Q: What does HSE06 give for MgCd2HgSeTe3 [Cm] (remark: doubtful: it includes the strain energy of another functional's geometry)?
A: The formation energy referenced to the Cm phases of MgCd3SeTe3 and MgHg3SeTe3 is -1.730 meV atom⁻¹.